DFT results

Zn+Ti co-substituted Al0.67Sc0.33N in the zinc blende structure (cation site fractions: Zn 8.33%, Ti 8.33%), zero external stress, random alloy modelled by one Al24Sc16Ti4Zn4N48 SQS
functional: r²SCAN+rVV10
remark: not checked against measurements
energy above the wurtzite phase: 103.6 meV per formula unit

argutite (GeO2), interstitial copper, μi = μi(pure element) for every species
functional: rev-vdW-DF2 with HSE06 band edges
remark: a lower state may be missing; not checked against measurements
midgap formation energy: 3.15 eV
most stable charge state with the Fermi level at midgap: 2 e

non-crystalline In-Ga oxide of metal composition In:Ga = 2:1, In atom (bonded to 6 O; 3.77 Å from the defect) at an O vacancy holding two H (charge +2; as one H on metal and a hydroxyl; the missing O was bonded to 1 In and 2 Ga; nearest metals Ga at 2.0 Å, Ga at 2.1 Å, In at 2.4 Å, In at 3.0 Å and Ga at 3.7 Å)
functional: LAK on r²SCAN geometries
remark: such values missed their lab check, which had only other elements; a learned potential made the glass
¹¹⁵In quadrupole coupling C_Q (eQV_zz/h): 188 MHz

the aqueous cleavage of the Si-Si bond of SiH(SiH3)2-SiH3 (a cluster model of silicon) by water, 6 further explicit waters, in pure water, associative path
functional: PBE0-D3(BJ)/SMD//B3LYP-D4
remark: this method missed its lab check
effective activation Gibbs energy at 25 °C (maximum rise above the lowest preceding minimum, reactants included): 131.9 kJ/mol
log10 of the Eyring rate constant per bond (s⁻¹) in pure water at 25 °C: -10.3